crystal, symmetry, case, method, remark, result
cristobalite-like GeSe₂, I4̄2d, interstitial potassium, DD-RSH-CAM, a lower state may be missing; the carriers may be the host's own; a further charge may be stable; this method missed its lab check, sole stable charge state 1 e
hydroxylated rutile SnO₂(110) with 4.7 terminal OH and 4.7 bridging OH per nm², -, "reaction O-H* + SiH3(NiPr2) → O-SiH3* + HNiPr2 (first ligand exchange), 1.29 nm² simulation cell", r²SCAN+rVV10, not checked against measurements; other bonds change too; sensitive to the slab's thickness, ΔE_rxn from the separated reactants to the separated products -0.69 eV
the aqueous cleavage of the Si-H bond of SiH2(SiH3)-H (a cluster model of silicon) by water (helped by H3PO4), -, "3 further explicit waters, etchant at 1 mol/L, direct path with no adduct", ωB97M-V/SMD//B3LYP-D4, this method missed its lab check, Gibbs free energy of the reactant complex relative to the separated reactants at 25 °C 31.3 kJ mol⁻¹; free energy barrier measured from the isolated reactants at 25 °C for forming Si–O and breaking Si–H with 3 H transfers 136.0 kJ mol⁻¹; ΔGPC relative to isolated reactants (T = 25 °C) -25.2 kJ mol⁻¹
CH₃CH₂OH(ads) → CH₃CH₂O(ads) + H(ads) on Ru(0001) at a CH₂CHCH₂ precoverage of 2.9 nm⁻², -, periodic surface cell of 1.02 square nanometres, harmonic transition-state theory on r²SCAN+rVV10//rev-vdW-DF2, the same calculation in rev-vdW-DF2 missed its lab check on clean surfaces' barriers, "200 °C forward rate constant, log10(k/s⁻¹) 8.7; 300 °C forward rate constant, log10(k/s⁻¹) 9.3; 400 °C forward rate constant, log10(k/s⁻¹) 9.8; log10 of the reverse rate constant in s⁻¹ at 300 °C, per site at unit coverages 1.5"
Ge-O bond breaking by H₃PO₄(aq) in GeO₂ modeled as a Ge(OH)₃-OGe(OH)₃ cluster, -, "2 additional explicit water molecules, 1 M etchant, associative mechanism", B3LYP-D4/C-PCM, this method missed its lab check, Gibbs free energy at 25 °C of the upper point relative to the lower point (points taken from the ωB97M-V barrier) 15.8 kJ mol⁻¹
(001) SnF₄, -, "reaction Sn(CH3COO)3* + F* → Sn vacancy + SnF(CH3COO)3(g) at a top Sn atom (originally bonded to 6 F), in-plane supercell area: 1.65 nm2", RPBE//r²SCAN+rVV10, not checked against measurements, desorption energy of the etching product 0.67 eV
titanium adatom on silver (110), -, -, RPBE, "the same calculation in r2SCAN+rVV10 missed its lab check on barriers; the adatom is metastable, as it's lower once it enters or rearranges the surface", Ea for hopping along the second-fastest diffusion direction 1.254 eV; adatom–substrate atom exchange barrier 0.120 eV
wurtzite AlN, P63mc, "Ga on Al's site next to Zn on Al's site, charge 0, spin 1/2, about Cs symmetry, nucleus: N with 3 Al at 1.90 Å and 1 Zn at 2.21 Å, with the most spin", r²SCAN on HSE06 geometries, -, CQ(¹⁴N) 4.60 MHz; atomic spin population (Voronoi partitioning) 0.521 electrons
non-crystalline In₂O₃, -, "In atom (bonded to 4 O and 1 H; to 5 O without the defect; 2.13 Å from the defect) at two interstitial H from a split H2 (charge 0; as one H on metal and a hydroxyl; the metals nearest to either H are In at 1.9 Å, In at 2.1 Å, In at 2.6 Å, In at 2.6 Å and In at 3.1 Å)", r²SCAN, not checked against measurements; a learned potential made the glass; includes a lasting rearrangement of the glass; with the core hole its sign may differ, "In 1s binding energy shift in the initial-state approximation, relative to the In mean in the pristine film 0.24 eV; change in the atom's initial-state In 1s binding energy on introducing the defect 0.12 eV"
Cu diffusion along the Σ9 (221)[1-10] symmetric tilt grain boundary in fcc Rh, -, -, RPBE, the same calculation in r2SCAN missed its lab check, solute segregation energy from the preferred site in bulk rhodium (negative for binding) -0.11 eV
c-Si, -, "pair made of interstitial oxygen and interstitial nitrogen, spin state with total moment 0 μB for defect charge +1 and 1 μB for defect charge 0", r²SCAN + one-dimensional multiphonon theory with HSE06 coupling, "one charge is never the lowest (negative U); one vibration describes it poorly; from an extrapolated curve; other routes probably dominate; such values missed their lab check badly, and real capture can be far faster", σn(T = 300 K) for direct multiphonon capture of an electron at a defect of charge +1 1.7e-16 cm²
silver diffusion along the CSL heterointerface of Rh(111) and Al-terminated α-phase Al₂O₃(0001), -, "3:1 surface unit cells, twist angle 30°, in-plane strain in Al₂O₃ of -2.2% and -2.2%", RPBE, the same calculation in r2SCAN missed its lab check; an idealized interface; the cell's two interfaces act on each other across the thin layer, solute segregation energy from the preferred site in bulk rhodium (negative for binding) -0.39 eV